Task: estimate the optB88-vdW//rev-vdW-DF2 result for CH₃C(C)CCH* dissociation into CH₃CC* and CHC* on Ru(0001) (remark: the same calculation in rev-vdW-DF2 missed its lab check).
Answer: activation barrier from the adsorbed reactant 1.32 eV

Task: estimate the RPBE//rev-vdW-DF2 result for the reaction MoO2Br2* → MoO2Br* + Br* on Mo(110) precovered with 14.3 Zn per nm² (1.12 nm² cell) (remark: the barrier may be far too high, as the path may not begin at the reactant's lowest pose; DFT didn't follow the whole path).
Answer: activation barrier from the adsorbed reactant 0.26 eV and energy of the transition state relative to the gas-phase reactant 0.34 eV

Task: estimate the rev-vdW-DF2 result for CH₃CHC* → CH₂CHC* + H* on Rh(111) (remark: this method missed its lab check).
Answer: activation barrier from the adsorbed reactant 0.71 eV